Compound & Symmetry & Method & Distance to the next valence band [eV] \\
\hline
Ca₂O₁₀Si₂TiZr & P1̄ & DFT-r2SCAN & 0.06 \\
tetragonal zircon BiVO4 & I41/amd & DFT-r2SCAN & 0.69 \\
La₂Ti₃O₉ (lanthanum titanium oxide) & I23 & DFT-r2SCAN & 0.00 \\
GaO₁₂Rb₂Si₄Tb & C2/c & DFT-r2SCAN & 0.00 \\
Lu₃AgO₆ (lutetium silver oxide) & P1̄ & DFT-r2SCAN & 0.27 \\
Rb2TlBi & P21/m & r2SCAN+rVV10 & 0.03 \\
Sc₃AlO₆ (scandium aluminum oxide) & Cmc2₁ & DFT-r2SCAN & 0.00 \\
Al₄CaO₁₁Si₂ & Cc & DFT-r2SCAN & 0.11 \\
DyErO₂Te & P2₁/m & DFT-r2SCAN & 0.27 \\
F₂O₄RbSSb & Pna2₁ & DFT-r2SCAN & 0.00 \\
Br₆ErGeTl & P312 & r2SCAN+rVV10 & 0.98 \\
Li₄ThSe₄ (lithium thorium selenide) & C2/m & DFT-r2SCAN & 0.10 \\
LiY₂AgSe₄ (lithium yttrium silver selenide) & P2/m & DFT-r2SCAN & 0.00 \\
Ag₅SbSe₄ & Cmc2₁ & DFT-r2SCAN & 0.11 \\
Br₂Cl₄PoRb₂ & I4/m & r2SCAN+rVV10 & 0.60 \\
CsK3Cd2Sn2 & Pm & DFT-r2SCAN & 0.40 \\
C₆H₆F₄N₄O₈ & P2₁/c & r2SCAN+rVV10 & 0.00 \\
(C₆H₈N₄)I₂ & C2/m & r2SCAN+rVV10 & 0.02 \\
YAgSn₂S₄ (yttrium silver tin sulfide) & P2/m & DFT-r2SCAN & 1.10 \\
BaBe₂O₈P₂ & P3̄m1 & DFT-r2SCAN & 0.06 \\
Sr2SeCl2 & R-3m & r2SCAN+rVV10 & 0.00 \\
Ag2Co2GeO6 & C2/m & r2SCAN+U & 0.00 \\
Al₂BaO₇Sb₂ & R32 & DFT-r2SCAN & 0.62 \\
YInTe2 & P2/m & r2SCAN+rVV10 & 0.51 \\
Rb2DyTmSe4 & P2/m & r2SCAN+rVV10 & 0.00 \\
Cs₂RbSn₂F₇ (cesium rubidium tin fluoride) & C2/m & DFT-r2SCAN & 0.34 \\
MgAu₂F₁₂ (magnesium gold fluoride) & P4̄m2 & r2SCAN+rVV10 & 0.00 \\
PmSm₄N₅ (promethium samarium nitride) & I4 & DFT-r2SCAN & 0.00 \\
La₂O₉Si₃ & P6₃/m & DFT-r2SCAN & 0.12 \\
NaMoO3F & P21/m & DFT-r2SCAN & 0.00 \\
Cl₂O₂Sr₂Zn & I4/mmm & DFT-r2SCAN & 1.49 \\
Rb₆MgO₄ (rubidium magnesium oxide) & P6₃mc & DFT-r2SCAN & 0.08 \\